Calculated properties

monoclinic ScClI2 [C2/m], nanosheet, 2-layer-thick film by HSE06+D3 => calculated smallest direct gap 3.433 eV
rhombohedral Ti4NbC3N2 [R-3m], neutral vacancy on the Nb sublattice, 40-atom supercell, referenced to the pure elements by DFT-r2SCAN => formation energy 5.7 eV
monoclinic Ca4FeMnNiC5 [Cm] by DFT-PBEsol => bulk modulus 85 GPa
Li2ZnGeSe4 [Pc], S substituting for Se (site 3 of 4), 1 in 16 by PET-OMat-S (machine-learned potential) => substitution energy -0.2 eV
monoclinic In3Al6BC2 [C2/m] by SevenNet-l3i5 (machine-learned potential) => bulk modulus 61 GPa
Y4RuCu3, (110)-oriented film, ca. 7 Å thick, outermost copper exchanged for zinc by DFT-r2SCAN => work function 3.7 eV
cubic NbW3 (110) [Fm-3m], 4.5 Å thick layer by WC => work function 4.2 eV
SrFeRuO6 [P312] by PET-OMat-S (machine-learned potential) => shear modulus (Hill average) 34.54 GPa, Young's modulus (Hill average) 91.52 GPa, highest zone-centre vibration of the computed cell 662.3 cm⁻¹, energy of mixing from SrRu2O6 and SrFe2O6 in the P-31m structure -61.00 meV/atom, Poisson's ratio (Hill average) 0.325, longitudinal speed of sound in a polycrystal 5.451 km/s
tetragonal MgAg2SnSe4 [I-4] by DFT-PBEsol => calculated gap between filled and empty levels 0.190 eV
HfTi2VN4 [P4mm], neutral V-on-Hf antisite, 32-atom cell, from the pure elements by DFT-PBEsol (remark: doubtful: the cells may be in different spin or electronic states, so their differences needn't come from the stated change) => formation energy 1.3 eV
CoPdNi2 [R3m] by PET-OMat-S (machine-learned potential) => bulk modulus 188 GPa
monoclinic Mo2ReS5Te [Cm], Te-site Bi, substitution level 1/4 by r2SCAN+SOC => density of states within about 0.4 eV of the Fermi level 0.257 states/eV per atom